First-principles data

ordered GaTa<sub>0.5</sub>Nb<sub>0.5</sub>O<sub>4</sub> [Cmmm], pressurized to 6 GPa; DFT-PBEsol; G<sub>H</sub> 97.33 GPa; modulus of elasticity (Hill average) 257.0 GPa; VRH Poisson's ratio 0.320; speed of sound (longitudinal, polycrystalline) 7.219 km/s; polycrystalline shear wave velocity 3.713 km/s
MgLa<sub>2</sub>CoCd [P4/mmm]; MACE-MPA-0 (machine-learned potential); G<sub>H</sub> 17.11 GPa; modulus of elasticity (Hill average) 44.73 GPa; stiffness matrix element C11 60.71 GPa; stiffness matrix element C12 27.18 GPa; stiffness matrix element C13 23.78 GPa; stiffness matrix element C33 78.71 GPa
LaMnIn<sub>5</sub> [P4/mmm]; PET-OMat-S (machine-learned potential); G<sub>H</sub> 26.45 GPa; modulus of elasticity (Hill average) 67.77 GPa; stiffness matrix element C11 84.18 GPa; stiffness matrix element C12 20.75 GPa; stiffness matrix element C13 43.07 GPa; stiffness matrix element C33 88.97 GPa
Ga5Al3P8 [R3m]; PET-OMAD-S (machine-learned potential); G<sub>H</sub> 44.05 GPa; modulus of elasticity (Hill average) 111.7 GPa; stiffness matrix element C11 147.2 GPa; stiffness matrix element C12 50.54 GPa; stiffness matrix element C13 41.75 GPa; stiffness matrix element C33 157.2 GPa
AcCuTeO<sub>6</sub> [P312]; SevenNet-l3i5 (machine-learned potential); G<sub>H</sub> 42.38 GPa; modulus of elasticity (Hill average) 113.3 GPa; stiffness matrix element C11 195.2 GPa; stiffness matrix element C12 111.9 GPa; stiffness matrix element C13 73.72 GPa; stiffness matrix element C33 154.0 GPa
Mn2Ti2CSi2 [I4/mmm]; DFT-HSE06 (remark: doubtful); G<sub>H</sub> 81.22 GPa; modulus of elasticity (Hill average) 200.5 GPa; stiffness matrix element C11 289.5 GPa; stiffness matrix element C12 48.52 GPa; stiffness matrix element C13 36.62 GPa; stiffness matrix element C33 310.0 GPa
Li3AgLu4Se8 [P-3m1]; PET-OMat-S (machine-learned potential); G<sub>H</sub> 21.78 GPa; modulus of elasticity (Hill average) 56.33 GPa; stiffness matrix element C11 96.23 GPa; stiffness matrix element C12 32.20 GPa; stiffness matrix element C13 18.97 GPa; stiffness matrix element C33 80.17 GPa
Cs<sub>2</sub>PdH<sub>6</sub> [Fm-3m], at the lattice parameters of Rb<sub>2</sub>PdH<sub>6</sub>; DFT-PBEsol; G<sub>H</sub> 4.79 GPa; modulus of elasticity (Hill average) 13.50 GPa; stiffness matrix element C11 30.78 GPa; stiffness matrix element C12 22.03 GPa; stiffness matrix element C44 5.08 GPa
LuTaSe<sub>4</sub> [P2/c]; MACE-MPA-0 (machine-learned potential); G<sub>H</sub> 12.96 GPa; modulus of elasticity (Hill average) 35.95 GPa; VRH Poisson's ratio 0.387; speed of sound (longitudinal, polycrystalline) 3.032 km/s; polycrystalline shear wave velocity 1.303 km/s; Debye temperature derived from elastic moduli 151.2 K
rock-salt ZnO [Fm-3m]; SevenNet-l3i5 (machine-learned potential); G<sub>H</sub> 60.03 GPa; modulus of elasticity (Hill average) 161.3 GPa; stiffness matrix element C11 227.9 GPa; stiffness matrix element C12 143.5 GPa; stiffness matrix element C44 76.05 GPa; VRH Poisson's ratio 0.343 [experiment: ZnO (P63mc): shear modulus = 45.6 GPa (polycrystal, 298 K), Young's modulus = 127 GPa (ceramic, 298 K, extrapolated to zero porosity); ZnO (hexagonal, P63mc): Poisson's ratio = 0.358 (polycrystal, 293 K)]
ordered SnS<sub>0.25</sub>Se<sub>0.5</sub>Te<sub>0.25</sub> [P4/mmm]; DFT-PBEsol; G<sub>H</sub> 29.03 GPa; modulus of elasticity (Hill average) 73.88 GPa; stiffness matrix element C11 91.01 GPa; stiffness matrix element C12 58.87 GPa; stiffness matrix element C13 10.71 GPa; stiffness matrix element C33 144.4 GPa
CoAu<sub>2</sub>CuBi<sub>2</sub> [C2/m]; PET-OMat-S (machine-learned potential); G<sub>H</sub> 23.62 GPa; modulus of elasticity (Hill average) 64.54 GPa; maximum phonon frequency at Γ (simulation cell) 192.9 1/cm; VRH Poisson's ratio 0.366; speed of sound (longitudinal, polycrystalline) 2.963 km/s; polycrystalline shear wave velocity 1.361 km/s
BaGeBr<sub>6</sub> [Fm-3m]; PET-MAD-S 1.6 (machine-learned potential); G<sub>H</sub> 4.03 GPa; modulus of elasticity (Hill average) 11.31 GPa; stiffness matrix element C11 41.63 GPa; stiffness matrix element C12 8.53 GPa; stiffness matrix element C44 0.65 GPa; VRH Poisson's ratio 0.404
Pb<sub>5</sub>Sn<sub>3</sub> [P4/mmm]; PET-OMat-S (machine-learned potential); G<sub>H</sub> 7.29 GPa; modulus of elasticity (Hill average) 20.54 GPa; stiffness matrix element C11 46.27 GPa; stiffness matrix element C12 36.06 GPa; stiffness matrix element C13 30.12 GPa; stiffness matrix element C33 53.64 GPa
Sc<sub>3</sub>Te<sub>2</sub>S<sub>2</sub> [C2/m]; MACE-MPA-0 (machine-learned potential); G<sub>H</sub> 18.98 GPa; modulus of elasticity (Hill average) 49.12 GPa; VRH Poisson's ratio 0.294; speed of sound (longitudinal, polycrystalline) 3.896 km/s; polycrystalline shear wave velocity 2.105 km/s; Debye temperature derived from elastic moduli 238.7 K
Mg<sub>4</sub>Hg<sub>2</sub>S<sub>5</sub>Se [P3m1]; PET-OMat-S (machine-learned potential); G<sub>H</sub> 16.80 GPa; modulus of elasticity (Hill average) 45.39 GPa; stiffness matrix element C11 74.96 GPa; stiffness matrix element C12 42.88 GPa; stiffness matrix element C13 36.51 GPa; stiffness matrix element C33 76.07 GPa